Task: estimate the r²SCAN+rVV10 result for monoclinic Ag₂SiS₃(001)/cubic BP(100).
Answer: shortest distance across the interface 1.87 Å